With DFT (LDA), we obtain for K₄Ba₄Hg₄Bi₃Sb (space group #215) (remark: doubtful: it includes the strain energy of another functional's geometry) an energy of mixing from KBaHgBi and KBaHgSb in the F-43m structure of 0.059 meV/atom.
Calculations on K₄Ba₄Hg₄BiSb₃ (space group #215) with DFT (LDA) (remark: doubtful: it includes the strain energy of another functional's geometry) yield an energy of mixing from KBaHgBi and KBaHgSb in the F-43m structure of 0.081 meV/atom.